compound  case  theory  remark  mean effective co-ordination number of zinc  mean Zn–ligand bond length [Å]  average Bader charge of Zn [e]  smallest separation between zinc and a vacant oxygen site [Å]  mean change in the vectors of bonds distant from the dopant sites [Å]
freestanding (001)-oriented ZrO2 thin film 6 cation layers thick, cut from the ferroelectric orthorhombic Pca2_1 phase  [001] polar axis, 1×2 in-plane cell, 2 × (OH⁻ added to the positive side, H⁺ to the negative side), 1 × Zr→Zn substitution and 1 × O vacancy in each 53 Å² cell, dopants at mid-thickness  r2SCAN+rVV10  not checked against measurements; the doped film is only metastable  3.8  2.016  1.35  2.24  0.10